Formula & Space group & System & Method & Remark & Result \\
\hline
a-Si$_3$N$_4$ & - & reaction Si-N + H2S → Si-SH + H-N of one molecule with one Si-N bond, in the reaction product formed at one typical 1.81 Å bond, where the attacked Si had 4 N ligands and the departing N bound 3 Si at 114° and 125° to that bond & r2SCAN+rVV10 & a learned potential made the glass; other bonds change too & Bader charge of the attacked Si 2.92 e; Bader charge of the leaving N -1.99 e; Bader charge of the molecule's S -0.94 e; Bader charge of the transferred H 0.45 e \\
WN & Pm-3m & F trapped at a vacancy of N & r2SCAN+rVV10 on rescaled r2SCAN geometries & not checked against measurements; the lowest interstitial has a host atom off its site, which may take a high barrier to reach; in the undisturbed crystal it would dissolve less, bind to vacancies much more strongly and perhaps move faster & log10 of the vacancies per host atom needed to trap half of the F (100 °C) -44.5; log10 of the vacancies per host atom needed to trap half of the F (400 °C) -24.5; log10 of the vacancies per host atom needed to trap half of the F (800 °C) -15.3 \\
Si(100)-(2×1), with one H on each dimer atom & - & etch step (*Si)2(*SiH)SiBr + H2O(g) → (*Si)2SiBr(OH) + *SiH2 (H2O breaking the Si-Si dimer bond), 1.18 nm² cell & rev-vdW-DF2//r2SCAN+rVV10 & r2SCAN+rVV10 missed its lab check on barriers & activation barrier (from the adsorbed state) 1.42 eV; transition-state energy (relative to the separated reactants) 1.15 eV; reverse barrier 1.84 eV; overall barrier (largest rise from any state to a later one) 1.42 eV \\
(001)-oriented monoclinic ZrO$_2$ on amorphous SiO$_2$ & - & model's 39 O atoms bonded to four Zr in the monoclinic ZrO2 in a stack & PBEsol on HSE06 geometries & atoms' shifts narrowly missed their lab check; one small model of the interface & mean initial-state O 1s binding-energy shift (relative to the mean line inside the monoclinic ZrO2) 0.22 eV; lowest initial-state O 1s binding-energy shift (relative to the mean line inside the monoclinic ZrO2) -0.07 eV; highest initial-state O 1s binding-energy shift (relative to the mean line inside the monoclinic ZrO2) 0.44 eV \\
gaseous InF2(NMe2) & - & - & ωB97M-V//r2SCAN+rVV10 & only r2SCAN+rVV10 has a lab check's verdict & dimerisation energy (per dimer, negative if bound) -2.68 eV \\
gas-phase reaction Al(Me-amd)(CH3)2 → Al(CH3NC(CH2)NCH3)(CH3) + CH4 & - & Me-amd: N,N'-dimethylacetamidinate & rev-vdW-DF2//PBE0-D3(BJ) & not checked against measurements & reaction enthalpy at 298 K 125.1 kJ/mol \\
substitutional P on Sc sites at the Al$_3$Sc(111)/TiN(111) interface (Ti-terminated TiN) & - & solute occupying an Sc site 1.3 Å from the interface plane, one per 0.87 nm², surface cells matched 1:4, rotated by 0°, TiN strained -3.4% and -3.4% & r2SCAN meta-GGA & not checked against measurements; an idealized interface, with no sites tried inside the TiN & segregation energy from a substitutional site in bulk Al3Sc (negative if bound) -2.00 eV \\
In-Ga-Zn oxide (amorphous, 4:1:1 metal atomic ratio) & - & In atom (bonded to 6 O; 2.63 Å from the defect) at interstitial H (charge -1; as a hydroxyl; nearest metals Ga at 2.5 Å, In at 2.6 Å, In at 2.7 Å, Ga at 2.8 Å and In at 3.1 Å) & LAK on r2SCAN geometries & such values missed their lab check, which had only other elements; a learned potential made the glass; metals trap two of the electrons, and in HSE06 such forms are almost never as stable as charge +1; includes a lasting rearrangement of the glass & quadrupole coupling C_Q of ¹¹⁵In 136 MHz \\
gas-phase dissociation WCp(CO)2 → WCp(CO) + CO & - & - & B2GP-PLYP-D3(BJ)//ωB97X-D3(BJ) & not checked against measurements; a ground state's spin is unsure & bond dissociation energy at 0 K 2.72 eV \\
3C-SiC & F$\bar{4}$3m, #216 & Li$_{\mathrm{C}}$ defect, +3 charge state, Li relaxes to an interstitial-like position next to the vacated site & DFT (PBEsol) & from a small supercell, whose images affect the defect strongly & distance from Li to C (the 3 nearest C among the neighbors of Li and of its starting site) 1.94 Å; stretching force constant between Li and C (the 3 nearest C among the neighbors of Li and of its starting site) 4.5 eV/Å²; distance from Li to Si (the 3 nearest Si among the neighbors of Li and of its starting site) 2.30 Å; stretching force constant between Li and Si (the 3 nearest Si among the neighbors of Li and of its starting site) 4.4 eV/Å²; distance from Li to Si (the 4th to 6th nearest Si among the neighbors of Li and of its starting site) 2.35 Å; stretching force constant between Li and Si (the 4th to 6th nearest Si among the neighbors of Li and of its starting site) 3.5 eV/Å² \\
amorphous SiBCN (hydrogen content 8 at.%, cell composition Si$_{28}$B$_{24}$N$_{54}$C$_8$H$_{10}$) & - & reaction Si-C + H2O → Si-OH + H-C of one molecule with one Si-C bond, one site chosen for a low TS energy: bond length 1.82 Å, Si under attack bound to 3 N and 1 C, departing C bound to 1 B and 2 Si at 106° and 133° from the bond & PBE0-D3(BJ) on r2SCAN+rVV10 geometries & the same calculation in r2SCAN+rVV10 missed its lab check on reaction energies; the glass is a bond-switching model; other bonds change too; this glass's gap and easiest reactions may be those of defects; the attacked bond doesn't fully break; counted from a lower form of the glass & reaction energy (from the free gas and the empty glass, negative if favourable) -0.74 eV \\
reaction 2 MoOF4(g) + 3/4 Si2H6(g) → Mo(s) + MoO2F2(g) + 3/2 SiF4(g) + 9/4 H2(g) & - & - & RPBE//rev-vdW-DF2 & this method missed its lab check, putting depositions too far uphill & electronic reaction energy -5.23 eV; reaction free energy with each gas at 1 bar (200 °C) -6.23 eV; reaction free energy with each gas at 1 bar (300 °C) -6.42 eV; reaction free energy with each gas at 1 bar (400 °C) -6.62 eV \\
orthorhombic (Pca2_1) Hf$_{0.5}$Zr$_{0.5}$O$_2$(001) ferroelectric capacitor with W(110) electrodes at zero bias & - & 8 cation planes thick, ordered alloy, bcc W strained to fit the film, abrupt single-domain model, polarization counted from cubic fluorite, with Nb in place of all the outermost cations and 1/2 O added for each outermost cation at its top interface, polarized toward the top interface & LDA on r2SCAN+rVV10 geometries & not checked against measurements & out-of-plane electric field in the film (negative if it opposes the polarization) -0.1 MV/cm \\
gaseous Sn(iPr)(NMe2)3⁺ & - & doublet, cation of: tris(dimethylamido)(isopropyl)tin & ωB97X-D3(BJ) & - & Sn-C distance (center to ligand) 2.122 Å; shortest Sn-N distance (center to ligand) 1.966 Å; longest Sn-N distance (center to ligand) 2.218 Å; smallest C-Sn-N angle 103 degrees; largest C-Sn-N angle 124 degrees; smallest N-Sn-N angle 95 degrees \\
short-circuited metal-insulator-metal stack (metal: Al(111), insulator: wurtzite Al$_{0.67}$Sc$_{0.33}$N(0001)) & - & 8 cation planes thick, ordered alloy with zigzag chains of the rarer cation, fcc Al strained to fit the film, abrupt single-domain model, with 1/3 O added for each outermost cation at its top interface, polarized away from the top interface & LDA on r2SCAN+rVV10 geometries & not checked against measurements; an electrode reconstructed; an electrode reconstructed in the reference capacitor & shift of the top interface's electron barrier from the stoichiometric interface's 0.78 eV \\
gas-phase reaction MoCpMe(CO)3 + NH3 → MoCp(NH2)(CO)3 + CH4 & - & - & ωB97M-V//PBE0-D3(BJ) & not checked against measurements; the barrier from the reactants' complex may be much higher & activation enthalpy at 298 K (one step, from separated reactants) 233.9 kJ/mol; Gibbs energy of activation at 298 K and 1 bar (one step, from separated reactants) 274 kJ/mol; Gibbs energy of activation at 500 K and 1 bar (one step, from separated reactants) 303 kJ/mol; Gibbs energy of activation at 700 K and 1 bar (one step, from separated reactants) 330 kJ/mol \\
cubic diamond (C) & - & B$_{\mathrm{i}}$ defect, q = +1, without phonon-carrier scattering & PBEsol (partly with r2SCAN force constants) + T-matrix and Boltzmann transport & the same calculation in r2SCAN missed its lab check on dopants that give free carriers; from a small supercell, whose images affect the defect strongly & threshold defect concentration (lowering the lattice thermal conductivity at 300 K by 10%) 1.3e+18 cm⁻³; threshold defect concentration (lowering the lattice thermal conductivity at 300 K by 50%) 1.8e+19 cm⁻³ \\
In-Ga-Zn oxide (amorphous, 10:1:1 metal atomic ratio) & - & O atom (neighbours In at 2.08 Å (which has 6 O), In at 2.12 Å (5 O), In at 2.17 Å (5 O)), no defects, quench #4, broadening = 1 eV, energy calibrated to expt. ZnO peak & r2SCAN with half a core hole & not checked against measurements; a learned potential made the glass & peak cross-section of the O K-edge absorption (1st of 4 peaks) 1.30 Mb; peak cross-section of the O K-edge absorption (2nd of 4 peaks) 0.74 Mb; peak cross-section of the O K-edge absorption (3rd of 4 peaks) 0.71 Mb; peak cross-section of the O K-edge absorption (4th of 4 peaks) 0.67 Mb \\
amorphous InGaZnO$_4$ & - & Zn atom (bonded to 4 O; 2.47 Å from the defect) at interstitial H (charge -1; as H on metal; nearest metals Zn at 1.6 Å, In at 2.0 Å, Zn at 2.5 Å, Zn at 2.5 Å and Ga at 3.0 Å) & HSE06 on r2SCAN geometries & such values missed their lab check; a learned potential made the glass; usually not the lowest form at this charge & quadrupole coupling C_Q of ⁶⁷Zn 18.8 MHz \\
OH(a) → H(a) + O(a) dissociation step on the W(110) facet & - & - & rev-vdW-DF2 & not checked against measurements & reaction energy (each species adsorbed separately) -1.28 eV \\
MoSi$_2$(110) surface step SiCl$_2$I(a) → SiClI(a) + Cl(a) (tetragonal phase, Mo/Si-terminated) & - & - & rev-vdW-DF2 & - & Cl-Si distance in the transition state (breaking bond) 3.17 Å; magnitude of the transition state's imaginary frequency (rigid slab) 27 cm-1; net Bader charge on the adsorbate in the transition state -0.69 e; zero-point correction to the forward barrier -0.01 eV \\
wurtzite AlN with Ga on 4.17% of the cation sites and Lu on 4.17% of the cation sites & - & stress-free, one quasi-random Al44Ga2Lu2N48 cell & r2SCAN+rVV10 & - & effective coordination number of N 3.9; mean bond length of N 1.899 Å \\
Co(Me-amd)2 adsorbed on Co/Si-terminated CoSi(100) & - & Me-amd: N,N'-dimethylacetamidinate & optB88-vdW//rev-vdW-DF2 & the same calculation in rev-vdW-DF2 missed its lab check on binding energies & harmonic free energy of adsorption at 10 Pa (200 °C) -2.92 eV; harmonic free energy of adsorption at 10 Pa (300 °C) -2.53 eV; harmonic free energy of adsorption at 10 Pa (400 °C) -2.13 eV \\
dissociative electron ionisation of an isolated CH$_3$CF=CH$_2$ molecule into H⁺, neutral CH$_2$CFCH$_2$ and 2 outgoing electrons & - & parent molecule: 2-fluoropropene & r2SCAN-D4//ωB97X-D3(BJ) & - & thermochemical threshold energy at 0 K 17.13 eV \\
a C dangling bond (backed by three Si, a C adatom on the hollow site) near the interface of SiO2 on the polar faces of 4H-SiC (model 4) & - & 0.4 Å into the amorphous SiO2 from interface 1, the Si face, (0001), of 4H-SiC against SiO2 & HSE06 hybrid DFT & one site in one model; this method missed its lab check & vertical level above valence band of 4H-SiC (charge +1 to 0) 0.68 eV; relaxation energy after the vertical transition (charge +1 to 0) 0.51 eV; vertical level above valence band of 4H-SiC (charge 0 to +1) -0.23 eV; relaxation energy after the vertical transition (charge 0 to +1) 0.40 eV; mass-weighted displacement ΔQ between the charge states (+1/0) 1.1 amu^½ Å \\
In-Ga-Zn oxide (amorphous, 5:1:3 metal atomic ratio) & - & In atom (bonded to 6 O; 3.99 Å from the defect) at an O vacancy holding one H (charge +1; as H on metal; the missing O was bonded to 2 In, 1 Ga and 1 Zn; nearest metals In at 2.0 Å, In at 2.2 Å, Zn at 2.5 Å, Ga at 2.8 Å and Zn at 3.6 Å) & r2SCAN meta-GGA & not checked against measurements; a learned potential made the glass; the structure isn't a minimum in HSE06; without the cell's charged background, about 0.2 eV higher per unit of positive charge; with the core hole its sign may differ & initial-state In 1s binding-energy shift (relative to its element's mean in the defect-free film) -0.25 eV; initial-state In 1s binding-energy shift (relative to the same atom without the defect) -0.04 eV \\
Na (single atom) / free-standing 1L h-BN with tetravacancy (1 B + 3 adjacent atoms missing) & - & at its final position after adsorption & r2SCAN+rVV10 & - & Bader charge of Na 0.86 e; Hirshfeld moment of Na 0.08 μB; net spin moment 1 μB; shortest Na-B distance 2.60 Å \\
Σ17 (223)[1-10] symmetric tilt grain boundary in L12 Al3Sc & - & - & r2SCAN meta-GGA & not checked against measurements & work of separation 2.13 J/m² \\
adsorbed indium cluster of 6 atoms on single-layer WSe$_2$ & - & most stable of the structures adsorbed flat & r2SCAN+rVV10 & - & shortest In-In distance within the cluster 2.96 Å; shortest distance to a surface Se atom 2.84 Å; net Bader charge on the cluster 0.59 e; net Hirshfeld spin moment on the cluster 0.0 μB; adhesion energy against the free cluster frozen in this shape (positive if bound) 2.19 eV \\
TiCl$_3$* on Si-terminated C54-TiSi$_2$(111) & - & - & r2SCAN+rVV10//rev-vdW-DF2 & the same calculation in rev-vdW-DF2 missed its lab check & adsorption energy (negative if bound) -1.80 eV; formation energy (against Ti(s), HCl(g) and H2(g)) -4.83 eV \\
polar orthorhombic (Pca21) Hf0.5Zr0.5O2 with Zn on 3.12% of the cation sites and compensating vacancies on 1.56% of the O sites & - & stress-free, one quasi-random Zr16Hf15ZnO63 cell & DFT-LDA & - & mean static permittivity (at fixed strain) 23.0; static permittivity along the long axis a (at fixed strain) 20.0; static permittivity along b (at fixed strain) 24.7; static permittivity along the polar axis c (at fixed strain) 24.3 \\
polar orthorhombic (Pca21) HfO2 with Nb on 6.25% of the cation sites and N on 3.12% of the anion sites & - & stress-free, one quasi-random Hf30Nb2O62N2 cell & r2SCAN+rVV10 & not checked against measurements & calculated band gap (counting any defect levels) 3.56 eV \\